{"compound": "tetragonal Cu₂CoAl₃ intermetallic", "space_group": "P4/mmm", "method": "r2SCAN meta-GGA", "DOS within ~0.2 eV of E_F [states/eV per atom]": 0.167, "spin polarization P close to the Fermi level [%]": 25.94, "largest single-site spin moment (m_max) [μB]": 0.873}
{"compound": "rhombohedral lanthanum gallium telluride (La₂GaTe)", "space_group": "R3̄m", "method": "HSE06 hybrid DFT", "DOS within ~0.2 eV of E_F [states/eV per atom]": 0.426, "average Fermi velocity [10⁵ m/s]": 5.265}